Calculations on Mg2PbSSe2 in Cmc21 with DFT-PBEsol yield a ΔHf of -0.94 eV/atom.
Calculations on Cd2Cl3P3Zr2 in C2/m with PBE+D3(BJ) yield a ΔHf of -0.80 eV/atom.
Calculations on L12 Cu3Zn with DFT-PBEsol yield an average Fermi velocity of 10.29 10⁵ m/s.
Calculations on ScInAl2N4 in I-4 with DFT-PBE yield a cell parameter a of 4.726 Å, a lattice parameter c of 9.149 Å, a theoretical density of 4.385 g/cm3, a mean nearest-neighbour distance of 1.973 Å, a shortest In–X distance (X in the first shell) of 2.185 Å and a largest In–ligand distance in the first coordination shell of 2.185 Å.
With WC, we obtain for ordered Sn0.25Si0.75O2 in C2 an electron effective mass m* of 0.78 mₑ.
Calculations on O3TiZn in Pm-3m with DFT-r2SCAN yield an average volume per atom of 11.0 Å³/atom.
Calculations on orthorhombic MgGeN2 in Pna21 with DFT-PBEsol yield an electron effective mass m* of 0.24 mₑ.
With DFT (LDA), we obtain for Pb2HfTiO6 in P4mm (+1.5% biaxial strain in the (001) plane) a computed smallest direct gap of 2.580 eV.